DFT results

crystal & symmetry & method & mean interband ε2 from 800 to 2500 nm \\
\hline
orthorhombic Ba$_{2}$Cu$_{3}$P$_{4}$ & Ibam & DFT (r2SCAN) & 4.8 \\